Calculated properties

We ran r²SCAN+rVV10 on Ca3Au2Zn2P4 (P-3m1) and found that its formation energy is -0.91 eV per atom.

We ran r²SCAN+D4 on TaNS (Pmmn, no. 59) and found that its formation energy is -1.21 eV per atom.

When Mn2SbAs (P-6m2, no. 187) is calculated with r²SCAN, the formation energy is -0.30 eV per atom.

We ran r²SCAN+rVV10 on Sn5Au4 (R3m, no. 160) and found that its formation energy is -0.09 eV per atom.

We ran r²SCAN+rVV10 on Rb2KGe3Cl9 (P3c1) and found that its formation energy is -1.53 eV per atom.

We ran r²SCAN+rVV10 on LiAuF4 (P21/c) and found that its formation energy is -1.90 eV per atom.

We ran r²SCAN on Tc2CdO6S2 (P-3m1, no. 164) and found that its formation energy is -1.14 eV per atom.

When Be2Pd2Ca (I4/mmm, no. 139) is calculated with r²SCAN, the formation energy is -0.44 eV per atom.

We ran r²SCAN+rVV10 on IrLu2Si3 (P6/mmm, no. 191) and found that its formation energy is -0.94 eV per atom.

When TiCa2O4 (Pnma, no. 62) is calculated with r²SCAN, the formation energy is -3.39 eV per atom.

When Al2Pt2Y (I4/mmm, no. 139) is calculated with GGA-PBEsol, the formation energy is -1.10 eV per atom.

We ran r²SCAN on MgCaS2 (R-3m, no. 166) (no spin) and found that its formation energy is -2.04 eV per atom.

When zirconium monogermanide (Fm-3m, no. 225) is calculated with r²SCAN+rVV10, the formation energy is -0.88 eV per atom.

We ran r²SCAN on Dy2O2Se (P-3m1, no. 164) and found that its formation energy is -3.46 eV per atom.

When Ga4MgN4 (R3m, no. 160) is calculated with HSE06, the formation energy is -0.50 eV per atom.

When AgP8I (Pm, no. 6) is calculated with r²SCAN, the formation energy is -0.03 eV per atom.